- aqueous reaction SiF3(OSi(OSiH3)3) + H3PO4 → SiF3(OP(O)(OH)2) + Si(OH)(OSiH3)3, undissociated molecules at 1 mol/L in pure water, no explicit solvent: PBE0-D3(BJ)/SMD//B3LYP-D4 (remark: checked against only a few measurements) Gibbs free energy change for the reaction at 25 °C 20.4 kJ/mol
- conversion of H2O2 and Si(GeH3)3(SiH2OH) to H2O and Si(GeH3)3(OSiH2OH) in an aqueous medium, undissociated molecules at 1 mol/L in pure water, no explicit solvent: LC-ωPBE-D3(BJ)/SMD//B3LYP-D4 (remark: checked against only a few measurements) Gibbs free energy change for the reaction at 25 °C -491.6 kJ/mol
- conversion of HBr and In(OH)2(SbH2)(H2O) to InBr(OH)2(H2O) and SbH3 in an aqueous medium, undissociated molecules at 1 mol/L in pure water, no explicit solvent: ωB97M-V/C-PCM//B3LYP-D4 (remark: checked against only a few measurements) Gibbs free energy change for the reaction at 25 °C -48.5 kJ/mol
- conversion of HCl and Te(GeH3)(GeH2OH) to TeH(GeH3) and GeH2Cl(OH) in an aqueous medium, undissociated molecules at 1 mol/L in pure water, no explicit solvent: DLPNO-CCSD(T)/CBS//B3LYP-D4 plus ωB97M-V/SMD solvation (remark: checked against only a few measurements) Gibbs free energy change for the reaction at 25 °C -16.9 kJ/mol
- HCl(aq) + Ga(OH)2(OGa(OH)2(H2O))(H2O)(aq) → GaCl(OH)2(H2O)(aq) + Ga(OH)3(H2O)(aq), undissociated molecules at 1 mol/L in pure water, no explicit solvent: DLPNO-CCSD(T)/CBS//B3LYP-D4 plus ωB97M-V/SMD solvation (remark: checked against only a few measurements) Gibbs free energy change for the reaction at 25 °C -29.4 kJ/mol
- HCl(aq) + Sc(OH)2(OSc(OH)2(H2O))(H2O)(aq) → ScCl(OH)2(H2O)(aq) + Sc(OH)3(H2O)(aq), undissociated molecules at 1 mol/L in pure water, no explicit solvent: LC-ωPBE-D3(BJ)/SMD//B3LYP-D4 (remark: checked against only a few measurements) Gibbs free energy change for the reaction at 25 °C -29.6 kJ/mol
- aqueous reaction NH3 + Al(OH)2(NHAl(OH)2(H2O))(H2O) → Al(OH)2(NH2)(H2O) + Al(OH)2(NH2)(H2O), undissociated molecules at 1 mol/L in pure water, no explicit solvent: PBE0-D3(BJ)/SMD//B3LYP-D4 (remark: checked against only a few measurements) Gibbs free energy change for the reaction at 25 °C -56.4 kJ/mol
- reaction of H3PO4 with Zr(OH)3(NH2) in aqueous solution to form NH3 and Zr(OH)3(OP(O)(OH)2), undissociated molecules at 1 mol/L in pure water, no explicit solvent: ωB97M-V/C-PCM//B3LYP-D4 (remark: checked against only a few measurements) Gibbs free energy change for the reaction at 25 °C -90.2 kJ/mol
- aqueous reaction Si(OH)2(NH2)(N(SiH3)2) + H3PO4 → Si(OH)2(NH2)(OP(O)(OH)2) + SiH3(NHSiH3), undissociated molecules at 1 mol/L in pure water, no explicit solvent: ωB97M-V/SMD//B3LYP-D4 (remark: checked against only a few measurements) Gibbs free energy change for the reaction at 25 °C -44.8 kJ/mol, electronic reaction energy ΔE -52.4 kJ/mol
- conversion of SiF3(CH2SiH3) and H2O to SiH3(CH3) and SiF3(OH) in an aqueous medium, undissociated molecules at 1 mol/L in pure water, no explicit solvent: ωB97M-V/C-PCM//B3LYP-D4 (remark: checked against only a few measurements) Gibbs free energy change for the reaction at 25 °C -88.9 kJ/mol
- the aqueous reaction HF + Sn(OH)3(OIn(OH)2(H2O)) → In(OH)3(H2O) + SnF(OH)3, undissociated molecules at 1 mol/L in pure water, no explicit solvent: DLPNO-CCSD(T)/CBS//B3LYP-D4 plus ωB97M-V/SMD solvation (remark: checked against only a few measurements; the continuum hydrates HF too weakly) Gibbs free energy change for the reaction at 25 °C -18.6 kJ/mol
- conversion of CH3C(O)OOH and Si(SiH3)(OSiH3)3 to CH3COOH and Si(OSiH3)4 in an aqueous medium, undissociated molecules at 1 mol/L in pure water, no explicit solvent: ωB97M-V/C-PCM//B3LYP-D4 (remark: checked against only a few measurements) Gibbs free energy change for the reaction at 25 °C -549.7 kJ/mol
- conversion of H2O2 and GeF3(GeH3) to H2O and GeF3(OGeH3) in an aqueous medium, undissociated molecules at 1 mol/L in pure water, no explicit solvent: ωB97M-V/C-PCM//B3LYP-D4 (remark: checked against only a few measurements) Gibbs free energy change for the reaction at 25 °C -334.5 kJ/mol
- HCl(aq) + Zn(OH)(OSn(OH)3)(H2O)2(aq) → SnCl(OH)3(aq) + Zn(OH)2(H2O)2(aq), undissociated molecules at 1 mol/L in pure water, no explicit solvent: ωB97M-V/SMD//B3LYP-D4 (remark: checked against only a few measurements) Gibbs free energy change for the reaction at 25 °C -55.7 kJ/mol, electronic reaction energy ΔE -29.7 kJ/mol
- conversion of HCl and Ga(OH)2(SbH2)(H2O) to GaCl(OH)2(H2O) and SbH3 in an aqueous medium, undissociated molecules at 1 mol/L in pure water, no explicit solvent: r²SCAN-D4/SMD//B3LYP-D4 (remark: checked against only a few measurements) Gibbs free energy change for the reaction at 25 °C -63.9 kJ/mol
- H2O2(aq) + Al(OH)2(OAlF2(H2O))(H2O)(aq) → AlF2(OOH)(H2O)(aq) + Al(OH)3(H2O)(aq), undissociated molecules at 1 mol/L in pure water, no explicit solvent: DLPNO-CCSD(T)/CBS//B3LYP-D4 plus ωB97M-V/SMD solvation (remark: checked against only a few measurements) Gibbs free energy change for the reaction at 25 °C 52.6 kJ/mol
- aqueous reaction H3PO4 + Zn(OH)(OZn(OH)(H2O)2)(H2O)2 → Zn(OH)(OP(O)(OH)2)(H2O)2 + Zn(OH)2(H2O)2, undissociated molecules at 1 mol/L in pure water, no explicit solvent: r²SCAN-D4/SMD//B3LYP-D4 (remark: checked against only a few measurements) Gibbs free energy change for the reaction at 25 °C -10.3 kJ/mol
- conversion of SiHF2(GeH3) and H2O to SiF2(OH)(GeH3) and H2 in an aqueous medium, undissociated molecules at 1 mol/L in pure water, no explicit solvent: LC-ωPBE-D3(BJ)/SMD//B3LYP-D4 (remark: checked against only a few measurements) Gibbs free energy change for the reaction at 25 °C -90.8 kJ/mol
- conversion of Si(OH)3(OCH2CH3) and H2O to CH3CH2OH and Si(OH)4 in an aqueous medium, undissociated molecules at 1 mol/L in pure water, no explicit solvent: PBE0-D3(BJ)/SMD//B3LYP-D4 (remark: checked against only a few measurements) Gibbs free energy change for the reaction at 25 °C -10.3 kJ/mol
- conversion of NH3 and SiH(OSiH3)3 to Si(NH2)(OSiH3)3 and H2 in an aqueous medium, undissociated molecules at 1 mol/L in pure water, no explicit solvent: LC-ωPBE-D3(BJ)/SMD//B3LYP-D4 (remark: checked against only a few measurements) Gibbs free energy change for the reaction at 25 °C -41.0 kJ/mol
- process Sb(OH)2(OSb(OH)2) + H2O → Sb(OH)3 + Sb(OH)3 under aqueous conditions, undissociated molecules at 1 mol/L in pure water, no explicit solvent: LC-ωPBE-D3(BJ)/SMD//B3LYP-D4 (remark: checked against only a few measurements) Gibbs free energy change for the reaction at 25 °C -0.3 kJ/mol
- conversion of CH3C(O)OOH and GeH2(GeH3)2 to CH3COOH and GeH(OH)(GeH3)2 in an aqueous medium, undissociated molecules at 1 mol/L in pure water, no explicit solvent: ωB97M-V/C-PCM//B3LYP-D4 (remark: checked against only a few measurements) Gibbs free energy change for the reaction at 25 °C -343.9 kJ/mol
- H2O2(aq) + Ga(OH)2(OGaF2(H2O))(H2O)(aq) → GaF2(OOH)(H2O)(aq) + Ga(OH)3(H2O)(aq), undissociated molecules at 1 mol/L in pure water, no explicit solvent: ωB97M-V/SMD//B3LYP-D4 (remark: checked against only a few measurements) Gibbs free energy change for the reaction at 25 °C 51.9 kJ/mol, electronic reaction energy ΔE 66.7 kJ/mol
- conversion of NH3 and SiF(NH2)2(NHSiH3) to SiH3(NH2) and SiF(NH2)3 in an aqueous medium, undissociated molecules at 1 mol/L in pure water, no explicit solvent: DLPNO-CCSD(T)/CBS//B3LYP-D4 plus ωB97M-V/SMD solvation (remark: checked against only a few measurements) Gibbs free energy change for the reaction at 25 °C 9.7 kJ/mol
- conversion of HCl + Sn(OH)3(OIn(OH)2(H2O)) to InCl(OH)2(H2O) + Sn(OH)4 in water, undissociated molecules at 1 mol/L in pure water, no explicit solvent: DLPNO-CCSD(T)/CBS//B3LYP-D4 plus ωB97M-V/SMD solvation (remark: checked against only a few measurements) Gibbs free energy change for the reaction at 25 °C -86.2 kJ/mol
- conversion of SiF2(SiH3)2 and H2O2 to SiF2(OOH)(SiH3) and SiH4 in an aqueous medium, undissociated molecules at 1 mol/L in pure water, no explicit solvent: DLPNO-CCSD(T)/CBS//B3LYP-D4 plus ωB97M-V/SMD solvation (remark: checked against only a few measurements) Gibbs free energy change for the reaction at 25 °C -97.6 kJ/mol
- forward reaction of the aqueous equilibrium H2O + [GeF5]⁻ ⇌ HF + [GeF4(OH)]⁻, undissociated molecules at 1 mol/L in pure water, no explicit solvent: DLPNO-CCSD(T)/CBS//B3LYP-D4 plus ωB97M-V/SMD solvation (remark: checked against only a few measurements; the continuum hydrates HF too weakly) Gibbs free energy change for the reaction at 25 °C 19.6 kJ/mol
- the aqueous reaction H3PO4 + Si(OH)3(OGe(OH)3) → P(O)(OH)2(OGe(OH)3) + Si(OH)4, undissociated molecules at 1 mol/L in pure water, no explicit solvent: LC-ωPBE-D3(BJ)/SMD//B3LYP-D4 (remark: checked against only a few measurements) Gibbs free energy change for the reaction at 25 °C 1.9 kJ/mol
- the aqueous reaction H2O + Zr(OH)3(OZr(OH)3) → Zr(OH)4 + Zr(OH)4, undissociated molecules at 1 mol/L in pure water, no explicit solvent: PBE0-D3(BJ)/SMD//B3LYP-D4 (remark: checked against only a few measurements) Gibbs free energy change for the reaction at 25 °C 7.0 kJ/mol
- reaction of B(OH)2(NHBH2) with H3PO4 in aqueous solution to form BH2(NH2) and P(O)(OH)2(OB(OH)2), undissociated molecules at 1 mol/L in pure water, no explicit solvent: DLPNO-CCSD(T)/CBS//B3LYP-D4 plus ωB97M-V/SMD solvation (remark: checked against only a few measurements) Gibbs free energy change for the reaction at 25 °C -27.8 kJ/mol
- H2O(aq) + In(OH)2(OInF2(H2O))(H2O)(aq) → InF2(OH)(H2O)(aq) + In(OH)3(H2O)(aq), undissociated molecules at 1 mol/L in pure water, no explicit solvent: PBE0-D3(BJ)/SMD//B3LYP-D4 (remark: checked against only a few measurements) Gibbs free energy change for the reaction at 25 °C 45.1 kJ/mol
- conversion of HF and SiF2(OH)(SiH3) to SiF3(OH) and SiH4 in an aqueous medium, undissociated molecules at 1 mol/L in pure water, no explicit solvent: ωB97M-V/C-PCM//B3LYP-D4 (remark: checked against only a few measurements) Gibbs free energy change for the reaction at 25 °C -145.9 kJ/mol